DFT results

When H₂Mg₂SiO₅ (space group Imm2, orthorhombic) is calculated with DFT (PBEsol), the enthalpy of formation is -2.34 eV atom⁻¹.
We ran DFT (r2SCAN) on CdHgSTe (space group R3m, rhombohedral) (at 1.5 GPa) and found that its atomic volume is 29.5 Å³/atom.